| crystal | symmetry | system | functional | remark | result |
|---|---|---|---|---|---|
| strontium gallium oxide (Sr5Ga6O14) | #14 | - | r²SCAN | - | first moment of the normalized strontium partial phonon density of states 135 1/cm; first moment of the normalized gallium partial phonon density of states 252 1/cm; first moment of the normalized oxygen partial phonon density of states 428 1/cm |
| Zr2N2S | #164 | hole transport | r2SCAN + SOC | The undoped crystal's own electrons and holes change the coefficient by 10 μV/K or more up to 10¹⁸ per cm³ at 900 K, and the second set's often at heavier doping and lower temperature too. Those values hang on the gap, and on giving electrons and holes the same relaxation time. r2SCAN usually makes a gap too narrow. HSE06 gives these bands a gap of 1.42 eV | (PF/τ)_max (600 K, abs(S) ≥ 100 μV/K) 8.8 ×10¹⁰ W/(m K² s); (PF/τ)_max (900 K, abs(S) ≥ 100 μV/K) 20 ×10¹⁰ W/(m K² s) |
| Gd3ONSe2 | #12 | evaluated at temperature T = 300 K | r²SCAN | - | frequency below which phonons contribute 50% of κL in 100 nm grains 66 1/cm; frequency below which phonons contribute 90% of κL in 100 nm grains 158 1/cm |
| Sr2Co(BO3)2 | #12 | evaluated at temperature T = 600 K | r2SCAN+U | - | ω at 50% κph accumulation 72 1/cm; ω at 90% κph accumulation 265 1/cm |
| lanthanum yttrium zirconium oxide (LaYZr2O7) | #74 | hole transport | HSE06 + SOC | - | Seebeck coefficient α for a doping density of 1e+18/cm³ at 900 K 820 μV/K; Seebeck coefficient α for a doping density of 1e+19/cm³ at 900 K 622 μV/K; Seebeck coefficient α for a doping density of 1e+20/cm³ at 900 K 423 μV/K; Seebeck coefficient α for a doping density of 1e+21/cm³ at 900 K 224 μV/K |
| Rb2SiAs2 | #72 | conduction electrons | r2SCAN + SOC | - | (PF/τ)_max (300 K, abs(S) ≥ 100 μV/K) 14 ×10¹⁰ W/(m K² s) |
| indium gallium aluminum telluride (In2GaAlTe4) | #5 | - | r2SCAN and r2SCAN+rVV10 | - | optical dielectric constant 14.9; lattice contribution to the static dielectric constant 8.69; optical refractive index 3.86; birefringence 1.237; below-gap reflectance 0.347; electronic polarizability volume 51.0 Å³ per formula unit |
| SrMg2V2O8 | I41cd | at 300 K | r²SCAN | - | percentage ratio of third-order to harmonic forces under classical thermal sampling 14; percentage contribution of four-phonon processes to the scattering of heat-carrying phonons 14; percentage of lattice thermal conductivity from wave-like tunnelling 42 |
| Ag2ZnF4 | Pbam | - | r²SCAN | - | highest polar LO phonon frequency 426 1/cm |
| AgZn2AlTe4 | I-42m | - | HSE06 | - | optical dielectric constant 7.34; optical refractive index 2.71; birefringence 0.005; below-gap reflectance 0.212; electronic polarizability volume 37.8 Å³ per formula unit |
| vanadium sulfide (V7S8) | #2 | - | r²SCAN | - | E_f -1.30 eV/atom |
| barium cobalt vanadium oxide (BaCoV2O8) | #147 | evaluated at temperature T = 300 K | r2SCAN+U | - | a-axis lattice thermal conductivity 3.1 W m⁻¹ K⁻¹; lattice thermal conductivity κl in the b direction 3.1 W m⁻¹ K⁻¹; lattice thermal conductivity along [001] 1.9 W m⁻¹ K⁻¹ |